Calculated properties

| Crystal | Method | Remark | Substitution energy of Zn for Si relative to bulk Zn and bulk Si [eV] | Segregation energy relative to the equivalent site 4.4 Å below the surface (negative if this site is favored) [eV] |
|---|---|---|---|---|
| one zinc atom substituting for silicon in the uppermost plane of the silicon-terminated (112) face of tetragonal MoSi2 | BEEF-vdW on rescaled rev-vdW-DF2 geometries | the same calculation in rev-vdW-DF2 missed its lab check on pure metals | 0.02 | -1.26 |